{"compound": "Sc2ZnAl3", "space_group": "P63/mmc", "system": "(10-10) surface, 9.2 Å film", "method": "SG4", "remark": "doubtful: it includes the strain energy of another functional's geometry", "surface formation energy [J/m²]": 1.56}